{"formula": "AlZnAu", "sg": "Fddd", "xc": "r²SCAN", "calculated bandgap [eV]": 0.00}
{"formula": "Ni2MgB2", "sg": "I4/mmm", "xc": "r²SCAN", "calculated bandgap [eV]": 0.00}
{"formula": "GaAu2SrGe", "sg": "P4/nmm", "xc": "r²SCAN", "calculated bandgap [eV]": 0.00}
{"formula": "ZrK2As2S6", "sg": "P-3", "xc": "HSE", "calculated bandgap [eV]": 2.57}